At the PBEsol level, monoclinic zinc tungstate ((100) biaxial strain, ε = +1%) shows a calculated minimum direct energy gap of 2.757 eV.
According to SevenNet-l3i5 (machine-learned potential), SnInAg9Sb in P4mm has a frequency of the lowest Γ-point optical mode (negative values denote imaginary frequencies) of 27.63 1/cm.